{"compound": "bare θ-TaN(0001), ending in Ta", "system": "surface Ta atom (bonded to 3 N, and to Cl of the adsorbate; level with the adsorbate-free surface's top heavy atom; one of 6 alike) beside reacted MoCl5 (split into Cl2Mo (on Ta) and 3 × Cl (on Ta)), coverage 1.12 per nm²", "method": "RPBE ΔSCF on r2SCAN+rVV10 geometries", "remark": "its lab check passed, but had no case like this; the surface is metastable, as it has a lower form; its calibration, in a metal, may not carry over; other products may be lower", "core-level Ta 4f7/2 binding energy (from the Fermi level, calibrated to one measured line) [eV]": 22.88}
{"compound": "bare Ta(110) surface", "system": "surface Ta atom (bonded to 9 Ta, and to N of the adsorbate; 0.1 Å above the adsorbate-free surface's top heavy atom) beside reacted NO (split into N (on Ta) and O (on Ta)), coverage 0.81 per nm²", "method": "r2SCAN ΔSCF on r2SCAN+rVV10 geometries", "remark": "other products may be lower", "core-level Ta 4f7/2 binding energy (from the Fermi level, calibrated to one measured line) [eV]": 22.08, "core-level Ta 4f7/2 binding-energy shift (relative to the substrate's own line) [eV]": 0.51, "initial-state part of the Ta 4f7/2 shift (relative to the substrate's own line) [eV]": 0.56, "final-state (screening) part of the Ta 4f7/2 shift (relative to the substrate's own line) [eV]": -0.05}
{"compound": "α-cristobalite SiO2(101) with 4.9 single silanols per nm²", "system": "Ta atom (in C8H23N4Ta; bonded to 4 N, and to O of the surface) of the adsorbed product of the step O-Ta(NMe2)4* + H → O-Ta(NMe2)3(NMeCH2)* + H2 (earlier: Ta(NMe2)5 binds at O-H and loses NMe2 as HNMe2), coverage 0.61 per nm²", "method": "HSE06 ΔSCF on r2SCAN+rVV10 geometries", "remark": "its lab check passed, but had no case like this; its calibration, in a metal, may not carry over; the product may have lower forms; less sure for a transition metal in a compound", "core-level Ta 4f7/2 binding energy (from the vacuum level of the adsorbate-free surface, calibrated to one measured line) [eV]": 29.58}